Computed values

## triclinic B2GeO3S3Zr in No. 1
PBE0-1/3 results
cell volume per atom: 17.5 Å³ per atom